First-principles data

At the r2SCAN meta-GGA level, SnGeSi4 (space group P-1, #2) shows a mean atomic volume of 22.7 Å³ per atom. At the rev-vdW-DF2 level, the neutral point defect V_Te (site 4 of 4) in SnGe4SeTe4 (space group Cm, #8) (vs. pure elements, 30 atoms/cell) shows a defect formation enthalpy ΔH_f of 2.32 eV. According to MACE-MPA-0 (machine-learned potential), the (010) surface of Cd2SiO4 (space group Pbam, #55) (14.6 Å thick film) has a surface energy γ of 1.12 J/m². According to BLYP, the (100) surface of Au3In (space group Pmmn) (9.4 Å film) has an E_vac − E_F of 4.54 eV. At the DFT (PBEsol) level, Mg3Li2Au (space group P-3m1, #164) shows a lattice parameter along the a axis of 4.638 angstrom and a unit-cell parameter c of 5.725 angstrom. According to r2SCAN meta-GGA, the neutral point defect S_Mo in MoReS2Te2 (space group Imm2, #44) (24-atom supercell) has a mean outward displacement of first-shell atoms from the defect site of -0.175 angstrom and a largest displacement magnitude among host-lattice atoms of 0.209 angstrom. At the mBJ level, SnSi2O6 (space group C2, #5) shows a computed E_gap of 5.60 eV. At the SevenNet-0 (machine-learned potential) level, the neutral point defect V_O (next to 1 Al and 1 Nb) in Pb4Al2TaNbO12 (space group I4/mmm, #139) (vs. pure elements, 40 atoms/cell) shows a defect formation enthalpy ΔH_f of 4.17 eV.